Calculated properties

## Ga4As2PBi in P-42m
mBJ results
electron effective mass: 0.06 electron masses

## Ga2MnWO8 in Cmmm
r²SCAN+rVV10 results
electron effective mass: 0.51 electron masses

## rhombohedral FrCrSe₂ in R-3m, no. 166
r2SCAN meta-GGA results
electron effective mass: 0.37 electron masses

## monoclinic Sb₅As₃Se₁₂ in Pm, no. 6
r²SCAN+D3(BJ) results
electron effective mass: 0.35 electron masses

## Rb5ClI4 in Immm
r2SCAN meta-GGA results
electron effective mass: 0.36 electron masses

## tetragonal RbMgBi in P4/nmm, no. 129
OFR2 results
electron effective mass: 0.09 electron masses

## tetragonal MgBeSn₂As₄ in I-4, no. 82
DFT (PBEsol) results
electron effective mass: 0.05 electron masses

## triclinic Ba₄SrPbCa₂Se₆S₂ in P1, no. 1
r2SCAN meta-GGA results
electron effective mass: 0.46 electron masses